Calculations on intermetallic Li3ScMg4 [No. 229] with r²SCAN yield a magnetization M of 0.11 μB/atom.

With r2SCAN+rVV10, we obtain for hafnium tin oxide (HfSnO4) [No. 65] a magnetization M of 0.00 μB/atom.

Calculations on CuGa2AsTe2 [I-4m2] with r²SCAN yield a magnetization M of 0.00 μB/atom.

With HSE06, we obtain for Zr3O3N2 [No. 63] a magnetization M of 0.00 μB/atom.

Calculations on KLi2P [Pmmn] with HSE06 yield a magnetization M of 0.00 μB/atom.

With r2SCAN+rVV10, we obtain for copper zinc gallium telluride (CuZn2GaTe4) [No. 121] a magnetization M of 0.00 μB/atom.

Calculations on PdTeI2 [No. 2] with r2SCAN+rVV10 yield a magnetization M of 0.00 μB/atom.

With r²SCAN, we obtain for vanadium nitride (V3N2) [No. 167] a magnetization M of 0.00 μB/atom.